Calculated properties

formula & space group & system & theory & result \\
\hline
MoReS$_4$ & - & Bi atom occupying a Re lattice site (Bi$_{\mathrm{Re}}$) in a sheet, under +1.6% of biaxial strain in its plane, 25% Bi & PBE & thickness d from the bottommost to the topmost atom 3.327 Å; average bond length at the dopant site (6 nearest neighbors) 2.728 Å; relative change in area per atom 0.000 % \\
NiGa$_2$S$_4$ & - & neutral Ni vacancy (V$_{\mathrm{Ni}}$) in a sheet, 28-atom cell & r²SCAN & thickness d from the bottommost to the topmost atom 8.995 Å; mean outward NN displacement Δr around the defect 0.005 Å; largest displacement of a host atom 0.079 Å \\
PtSe$_2$ & - & Sb atom occupying a Se lattice site (Sb$_{\mathrm{Se}}$) in a sheet, 4.17% Sb & PBEsol & thickness d from the bottommost to the topmost atom 2.885 Å; average bond length at the dopant site (3 nearest neighbors) 2.645 Å; relative change in area per atom 0.223 % \\
In2TeSe & - & P substituting for Te in a sheet, 11.1% P & PBE & thickness d from the bottommost to the topmost atom 5.503 Å; average bond length at the dopant site (3 nearest neighbors) 2.524 Å; relative change in area per atom -0.093 % \\
FePS$_3$ & - & neutral P antisite on the Fe site (P$_{\mathrm{Fe}}$) in a sheet, 30-atom cell & PBEsol & thickness d from the bottommost to the topmost atom 2.971 Å; mean outward NN displacement Δr around the defect 0.154 Å; largest displacement of a host atom 0.175 Å \\
MoSeTe & - & neutral Te vacancy in a sheet, 36-atom cell & PBEsol & thickness d from the bottommost to the topmost atom 3.658 Å; mean outward NN displacement Δr around the defect -0.060 Å; largest displacement of a host atom 0.157 Å \\
Bi$_2$Te$_3$ & - & neutral Bi antisite on the Te site (Bi$_{\mathrm{Te}}$) (6-fold site) in a sheet, 35-atom cell & PBE & thickness d from the bottommost to the topmost atom 7.598 Å; mean outward NN displacement Δr around the defect -0.010 Å; largest displacement of a host atom 0.063 Å \\
NbMoS$_4$ & - & As atom occupying a S lattice site (As$_{\mathrm{S}}$) (next to 2 Mo and 1 Nb) in a sheet, 4.17% As & PBEsol & thickness d from the bottommost to the topmost atom 3.409 Å; average bond length at the dopant site (3 nearest neighbors) 2.623 Å; relative change in area per atom -0.325 % \\
ordered MgI$_{0.75}$Br$_{1.25}$ & - & S atom occupying an I lattice site (S$_{\mathrm{I}}$) (site 2 of 3) in a sheet, 16.7% S & LDA & thickness d from the bottommost to the topmost atom 3.652 Å; average bond length at the dopant site (3 nearest neighbors) 2.449 Å; relative change in area per atom -0.600 % \\
YCI & - & neutral C vacancy (V$_{\mathrm{C}}$) in a sheet, 24-atom cell & PBEsol & thickness d from the bottommost to the topmost atom 6.989 Å; mean outward NN displacement Δr around the defect -0.635 Å; largest displacement of a host atom 0.635 Å \\
W$_2$MoS$_6$ & - & neutral S vacancy (V$_{\mathrm{S}}$) (next to 2 Mo and 1 W) in a sheet, 27-atom cell & PBE & thickness d from the bottommost to the topmost atom 3.209 Å; mean outward NN displacement Δr around the defect -0.014 Å; largest displacement of a host atom 0.069 Å \\
Li3AuH4O4 & Cm & sheet, 2 layers & PBE+D3(BJ) & thickness d from the bottommost to the topmost atom 9.704 Å; average spacing between neighboring layers 5.372 Å \\
ordered GaSe$_{0.5}$S$_{0.5}$ & - & neutral S antisite on the Ga site (S$_{\mathrm{Ga}}$) (next to 1 Ga and 3 Se) in a sheet, 36-atom cell & PBEsol & thickness d from the bottommost to the topmost atom 5.407 Å; mean outward NN displacement Δr around the defect 0.162 Å; largest displacement of a host atom 0.610 Å \\
H2FeO2 & P-3m1 & sheet, 2 layers & r2SCAN+rVV10 & thickness d from the bottommost to the topmost atom 8.453 Å; average spacing between neighboring layers 4.470 Å \\
NiO2 & - & neutral O vacancy in a sheet, under -1.5% of biaxial strain in its plane, 36-atom cell & PBEsol & thickness d from the bottommost to the topmost atom 1.936 Å; mean outward NN displacement Δr around the defect -0.009 Å; largest displacement of a host atom 0.056 Å \\
GaSe & - & As atom occupying a Se lattice site (As$_{\mathrm{Se}}$) in a sheet, 12.5% As & PBE & thickness d from the bottommost to the topmost atom 4.762 Å; average bond length at the dopant site (3 nearest neighbors) 2.439 Å; relative change in area per atom 2.417 % \\
MoTe$_2$ & - & Sb atom occupying a Te lattice site (Sb$_{\mathrm{Te}}$) in a sheet, 12.5% Sb & PBEsol & thickness d from the bottommost to the topmost atom 3.827 Å; average bond length at the dopant site (3 nearest neighbors) 2.766 Å; relative change in area per atom -1.765 % \\
HfTi$_2$Se$_6$ & - & neutral Ti vacancy (V$_{\mathrm{Ti}}$) in a sheet, 36-atom cell & PBEsol & thickness d from the bottommost to the topmost atom 3.141 Å; mean outward NN displacement Δr around the defect 0.075 Å; largest displacement of a host atom 0.091 Å \\
BiTeI & - & Si atom occupying a Bi lattice site (Si$_{\mathrm{Bi}}$) in a sheet, under +0.75% of biaxial strain in its plane, 14.3% Si & PBE & thickness d from the bottommost to the topmost atom 3.705 Å; average bond length at the dopant site (6 nearest neighbors) 2.950 Å; relative change in area per atom 0.000 % \\
BiSbTe3 & - & neutral Te-on-Bi antisite in a sheet, 20-atom cell & PBEsol & thickness d from the bottommost to the topmost atom 7.541 Å; mean outward NN displacement Δr around the defect 0.024 Å; largest displacement of a host atom 0.454 Å \\
NbS$_2$ & - & neutral Nb vacancy (V$_{\mathrm{Nb}}$) in a sheet, 36-atom cell & PBEsol & thickness d from the bottommost to the topmost atom 3.292 Å; mean outward NN displacement Δr around the defect 0.146 Å; largest displacement of a host atom 0.146 Å \\
ordered Hf$_{0.5}$Zr$_{0.5}$S$_{1.5}$Se$_{0.5}$ & - & P atom occupying a S lattice site (P$_{\mathrm{S}}$) (site 1 of 3) in a sheet, 5.56% P & LDA & thickness d from the bottommost to the topmost atom 3.155 Å; average bond length at the dopant site (3 nearest neighbors) 2.514 Å; relative change in area per atom -0.829 % \\
LaCI & - & neutral C vacancy in a sheet, 24-atom cell & PBEsol & thickness d from the bottommost to the topmost atom 7.352 Å; mean outward NN displacement Δr around the defect -0.632 Å; largest displacement of a host atom 0.632 Å \\
MoSe$_2$ & - & neutral Mo vacancy (V$_{\mathrm{Mo}}$) in a sheet, under -1% of biaxial strain in its plane, 36-atom cell & PBE & thickness d from the bottommost to the topmost atom 3.367 Å; mean outward NN displacement Δr around the defect -0.039 Å; largest displacement of a host atom 0.039 Å \\
ordered PtSe$_{1.75}$Te$_{0.25}$ & - & Sb atom occupying a Se lattice site (Sb$_{\mathrm{Se}}$) (site 6 of 7) in a sheet, 7.14% Sb & PBEsol & thickness d from the bottommost to the topmost atom 7.785 Å; average bond length at the dopant site (3 nearest neighbors) 2.659 Å; relative change in area per atom 1.235 % \\
WS2 & - & neutral S vacancy in a sheet, 36-atom cell & PBEsol & thickness d from the bottommost to the topmost atom 3.254 Å; mean outward NN displacement Δr around the defect -0.022 Å; largest displacement of a host atom 0.092 Å \\
ZrSnS$_2$Se$_2$ & - & neutral S vacancy (V$_{\mathrm{S}}$) in a sheet, 36-atom cell & PBE & thickness d from the bottommost to the topmost atom 3.284 Å; mean outward NN displacement Δr around the defect 0.466 Å; largest displacement of a host atom 0.522 Å \\
InTeI & - & Sb atom occupying a Te lattice site (Sb$_{\mathrm{Te}}$) in a sheet, 12.5% Sb & PBE & thickness d from the bottommost to the topmost atom 5.430 Å; average bond length at the dopant site (3 nearest neighbors) 2.855 Å; relative change in area per atom 0.409 % \\
NbSSe & - & Bi atom occupying a Nb lattice site (Bi$_{\mathrm{Nb}}$) in a sheet, 14.3% Bi & PBEsol & thickness d from the bottommost to the topmost atom 3.279 Å; average bond length at the dopant site (6 nearest neighbors) 2.803 Å; relative change in area per atom 5.335 % \\
ZrS$_2$ & - & As atom occupying a S lattice site (As$_{\mathrm{S}}$) in a sheet, under +1% of biaxial strain in its plane, 4.17% As & PBE & thickness d from the bottommost to the topmost atom 3.112 Å; average bond length at the dopant site (3 nearest neighbors) 2.723 Å; relative change in area per atom 0.000 % \\
NbSe$_2$ & - & neutral Nb vacancy (V$_{\mathrm{Nb}}$) in a sheet, 36-atom cell & LDA & thickness d from the bottommost to the topmost atom 3.428 Å; mean outward NN displacement Δr around the defect 0.007 Å; largest displacement of a host atom 0.107 Å \\
Sb2S3 & - & Cd substituting for Sb (5-fold site) in a sheet, 12.5% Cd & PBE & thickness d from the bottommost to the topmost atom 5.266 Å; average bond length at the dopant site (5 nearest neighbors) 2.697 Å; relative change in area per atom -6.385 % \\